First-principles data

Task: estimate the r2SCAN+rVV10 result for K3C4S [R-3m].
Answer: volume per atom 23.7 A^3/atom

Q: What does r2SCAN give for ThLaSbSiO<sub>4</sub> [Pbcm]?
A: The crystallographic density D<sub>x</sub> is 7.30 g/cm^3, the energy relative to competing phases is 122 meV atom⁻¹ and the crystal binding energy relative to isolated atoms is 6.55 eV atom⁻¹.

Q: What does G₀W₀@r2SCAN give for Zn<sub>3</sub>Ag [Pmm2]?
A: The G0W0 electron lifetime at 2 eV is 20.8 fs, the mean free path for inelastic scattering of 2 eV electrons at the G0W0 level is 25.5 nm, the mean free path for inelastic scattering of 5 eV electrons at the G0W0 level is 5.6 nm, the quasihole lifetime at 2 eV from one-shot GW is 13.5 fs and the inelastic mean free path (IMFP) of 2 eV holes from G₀W₀ is 16.8 nm.

Q: What does isotropic Eliashberg theory in r2SCAN give for Pd<sub>2</sub>Li<sub>2</sub>H<sub>3</sub> [P4/mmm] (spin-orbit: if heavy)?
A: The superconducting critical temperature T<sub>c</sub> from the isotropic Eliashberg equations is 6.4 K.

Task: estimate the HSE06 result for TaTiZn<sub>2</sub>CaN<sub>5</sub> [Cc].
Answer: calculated smallest direct band-gap energy E<sub>g</sub>,dir 3.56 eV and crystallographic density D<sub>x</sub> 5.79 g/cm^3

Q: What does anisotropic Eliashberg theory in r2SCAN give for ZnCu<sub>3</sub>S<sub>4</sub> [P-43m]?
A: The T<sub>c</sub> (anisotropic Eliashberg, r2SCAN) is 1.3 K.

Q: What does r2SCAN, quasi-harmonic to first order give for Mg<sub>2</sub>Cu<sub>3</sub>SbO<sub>6</sub> [R-3c]?
A: The direction-averaged linear expansion coefficient α<sub>L</sub>(300 K) computed with the r2SCAN functional is 7.0 10⁻⁶/K, the mean linear CTE (300–1000 K, r2SCAN) is 8.7 10⁻⁶/K, the thermodynamic Gruneisen parameter γ<sub>th</sub> at T = 300 K from the r2SCAN meta-GGA is 0.92 and the constant-volume thermal pressure coefficient at 300 K from the r2SCAN functional is 2.45 MPa/K.

Q: What does r2SCAN+rVV10 give for KAl2GeAs [P-3m1] (temperature: 300)?
A: The c-axis phonon thermal conductivity κ<sub>ph</sub> at T = 300 K (Boltzmann transport equation, r²SCAN meta-GGA) is 2.37 W/mK.

Q: What does HSE06 give for GaLa<sub>3</sub>O<sub>6</sub> [Cmc2<sub>1</sub>]?
A: The calculated VBM–CBM gap is 5.48 eV.

Q: What does Ziman's formula (on r2SCAN's electron-phonon coupling, with PBEsol's spin-orbit correction) give for TaBe3 [R-3m] (spin-orbit: if heavy)?
A: The (1/ρ)(dρ/dT) of the phonon-limited resistivity at 300 K in r2SCAN with any SOC correction is 0.470 % per K.

Q: What does r2SCAN give for the PtIrP<sub>4</sub>(010) surface [Pbca]?
A: The surface energy γ is 1.73 J/m2.

Q: What does r2SCAN give for GeSi [P-3m1]?
A: The rigidity modulus is 62 GPa and the Young's modulus is 150 GPa.

Q: What does PBEsol give for WHfN<sub>3</sub> [R-3]?
A: The volume per atom is 11.6 A^3/atom.

Task: estimate the r2SCAN result for TbZnSn [P63/mmc] (remark: 4f moments left out).
Answer: total magnetic moment per atom 0.00 Bohr magnetons per atom

Q: What does r2SCAN+U give for MoInCu<sub>2</sub>O<sub>4</sub> [R-3m]?
A: The calculated smallest direct band-gap energy E<sub>g</sub>,dir is 1.04 eV.

Q: What does r2SCAN+U give for TaNi<sub>2</sub>Bi<sub>3</sub>O<sub>9</sub> [P2<sub>1</sub>/c]?
A: The maximum on-site magnetic moment is 1.70 μB, the μ_0M_s is 0.00 T and the ferromagnetic stabilization energy relative to the lowest competing magnetic order is -35.9 meV per magnetic atom.

Task: estimate the PBEsol result for PdMgAs [F-43m].
Answer: total magnetic moment per atom 0.00 Bohr magnetons per atom

Task: estimate the r2SCAN result for Mg4CdS5 [R-3m].
Answer: volume per atom 18.2 A^3/atom

Task: estimate the PBEsol, with HSE06's band energies result for chalcopyrite CuBS<sub>2</sub> (carriers: holes).
Answer: hole mobility along the highest-mobility axis (full matrix elements) 400 cm2/V·s, μ<sub>h</sub> ⊥ c (tetragonal, trigonal or hexagonal) 300 cm2/V·s, hole mobility parallel to the c axis of a uniaxial crystal 400 cm2/V·s, μ(m*<sub>DOS</sub>/m<sub>0</sub>)^(3/2) for holes 230 cm2/V·s, hole transport lifetime τ<sub>tr</sub> 160 fs and magnitude of the Seebeck coefficient at a hole concentration of 10¹⁸ cm⁻³ in that model 420 uV/K

Task: estimate the r2SCAN with independent particles and HSE06's gap result for Ti<sub>5</sub>HfO<sub>12</sub> [Cmmm].
Answer: V-number 18.0, spread of the absorption onset energy E<sub>onset</sub> between polarisations 0.07 eV, electronic contribution to the relative permittivity at the independent-particle level 5.59, maximum theoretical power conversion efficiency (PCE) of a solar absorber layer 500 nm thick 0.1 % and absorption coefficient at 589 nm 0.00 per μm

Task: estimate the r2SCAN result for SnMgCa [F-43m].
Answer: E<sub>f</sub> -0.56 eV atom⁻¹

Task: estimate the r2SCAN+rVV10 result for In<sub>3</sub>O<sub>4</sub> [Fd-3m].
Answer: bulk modulus B<sub>0</sub> 147 GPa

Q: What does r2SCAN give for BiPd<sub>2</sub>Sm [Fm-3m]?
A: The E<sub>f</sub> is -0.77 eV atom⁻¹.

Task: estimate the r2SCAN result for Ti<sub>4</sub>O<sub>5</sub>N<sub>2</sub> [P-1].
Answer: rigidity modulus 102 GPa and Young's modulus 262 GPa